{"formula": "Y3MgCu8", "sg": "R3m", "xc": "r2SCAN", "width of the energy range where the principal components of Re ε differ in sign [eV]": 0.00, "⟨ε_2^inter⟩ (800–2500 nm)": 46}
{"formula": "tetragonal B2CrTi2", "sg": "P4/mbm", "xc": "r2SCAN", "Bader partial charge averaged over Ti sites [e]": 1.42, "Bader partial charge averaged over Cr sites [e]": 0.06, "Bader partial charge averaged over B sites [e]": -1.45}
{"formula": "monoclinic Bi3Mo2O12Sc", "sg": "C2/c", "xc": "r2SCAN", "number of 4d electrons per molybdenum atom in filled states": 3.4, "band center ε_4d − E_VBM of occupied Mo states [eV]": -4.36, "number of 2p electrons per oxygen atom in filled states": 4.9, "band center ε_2p − E_VBM of occupied O states [eV]": -2.57}
{"formula": "tetragonal Au3BiSr4", "sg": "I4/mmm", "xc": "r2SCAN", "E_f [eV atom⁻¹]": -0.84}
{"formula": "orthorhombic Ag4AuSn", "sg": "Amm2", "xc": "r2SCAN", "volume [A^3/atom]": 18.5}
{"formula": "KCd2Zn2As2P", "sg": "R-3m", "xc": "r2SCAN", "electron effective mass m* [m_e]": 0.09}
{"formula": "tetragonal Pt2Rh9Ru", "sg": "P4/mmm", "xc": "r2SCAN", "nearest-neighbour Rh–Rh distance [Å]": 2.67, "nearest-neighbour Ru–Rh distance [Å]": 2.67, "nearest-neighbour Rh–Pt distance [Å]": 2.70}
{"formula": "hexagonal LaSc6Y", "sg": "P-6m2", "xc": "r2SCAN", "local magnetic moment on La [μ_B]": 0.17, "local magnetic moment on Y [μ_B]": 0.31}
{"formula": "hexagonal Cu2HfZn", "sg": "P63/mmc", "xc": "r2SCAN", "unscreened Drude plasma energy [eV]": 4.43, "minimum Drude plasma frequency over polarization directions [eV]": 3.49, "lowest plasmon frequency [eV]": 14.12, "opaque-surface solar absorptance α_sol [%]": 46, "light transmittance τ_v of a 10 nm layer [%]": 30, "width of the energy range where the principal components of Re ε differ in sign [eV]": 0.00}
{"formula": "triclinic C22H28K2O14", "sg": "P-1", "xc": "r²SCAN+rVV10 shifted to the HSE06 gap", "zero-frequency electronic refractive index": 1.70, "electronic contribution to the dielectric constant": 2.89, "RI at 589 nm": 1.74, "optical anisotropy Δn in the long-wavelength limit": 0.225, "optical birefringence at 589 nm": 0.257, "V_d": 21}
{"formula": "tetragonal Fe2MnRh", "sg": "I-4m2", "xc": "r2SCAN", "density of states at the Fermi level [per eV per atom]": 0.93}
{"formula": "TlBaSrCa2Cu3O9", "sg": "Pm", "xc": "r2SCAN", "magnetic moment per atom [μB per atom]": 0.00}
{"formula": "tetragonal In2Sc5Si", "sg": "I4/mcm", "xc": "r2SCAN", "μ_0M [T]": 0.041, "spin polarisation P(E_F) [%]": 12}
{"formula": "CeHIBr", "sg": "P-3m1", "xc": "r²SCAN+rVV10", "in-plane m_e* [m_e]": 38, "n-type DOS effective mass [m_e]": 21, "conduction-band effective DOS at 300 K [per cm³]": 2.4e+21, "energy of the next same-spin conduction band above the lowest conduction band [eV]": 0.00, "separation between the spin-up and spin-down conduction band minima [eV]": 0.78, "effective hole mass for density of states calculations [m_e]": 22}
{"formula": "monoclinic CuO6SnTe", "sg": "C2/c", "xc": "r2SCAN", "hole eff. mass (b direction) [m_e]": 6.4, "hole mass m_h at 9 degrees from [101] [m_e]": 6.8, "hole mass m_h at 22 degrees from [10−1] [m_e]": 11}
{"formula": "CoSn2", "sg": "C2/m", "xc": "r2SCAN", "unsigned on-site spin magnetic moment (Co, w/ SOC) [μ_B]": 1.11, "net spin moment with SOC [μB per formula unit]": 0.88}
{"formula": "trigonal SSe2Sn3", "sg": "P-3m1", "xc": "r²SCAN+rVV10", "L* (CIELAB colour)": 82, "color coordinate a*": 0.00, "colour coordinate b*": -5, "metric chroma C*_ab": 5}
{"formula": "monoclinic CoInLa4", "sg": "C2/m", "xc": "r2SCAN", "ε_1 at 633 nm": -4.1, "ε″(633 nm)": 23}
{"formula": "hexagonal CeHg3", "sg": "P63/mmc", "xc": "r2SCAN", "resistivity–mean free path product along the worst axis [×10⁻¹⁶ Ω m²]": 19.7}
{"formula": "tetragonal CuNbSc2", "sg": "P4/mmm", "xc": "r2SCAN", "V_zz at the Sc nucleus [×10²¹ V/m²]": -1.45, "Sc-site field-gradient asymmetry parameter": 0.00, "absolute value of eQV_zz/h at the scandium nucleus [MHz]": 7.69, "maximum scandium nuclear quadrupole resonance (NQR) frequency [MHz]": 1.65, "V_zz at the Nb nucleus [×10²¹ V/m²]": 1.35, "Nb-site field-gradient asymmetry parameter": 0.00}
{"formula": "monoclinic Ba2CuF14Fe2Mg", "sg": "C2/c", "xc": "r²SCAN+U", "E_f [eV atom⁻¹]": -3.18}
{"formula": "Mg4Ag3In", "sg": "P4/mmm", "xc": "r2SCAN", "L* (CIELAB colour)": 93, "color coordinate a*": 1, "colour coordinate b*": -1, "metric chroma C*_ab": 1}
{"formula": "Y5P4Se", "sg": "Immm", "xc": "r2SCAN", "volume-specific absorption cross-section σ_abs/V of a small sphere in H₂O (400–700 nm) [μm²/μm³]": 9.7, "volume-specific absorption cross-section σ_abs/V of a small sphere in H₂O (700–1350 nm) [μm²/μm³]": 11}
{"formula": "tetragonal MgPd6Y", "sg": "P4/mmm", "xc": "r2SCAN", "resistivity–mean free path product along the worst axis [×10⁻¹⁶ Ω m²]": 12.1}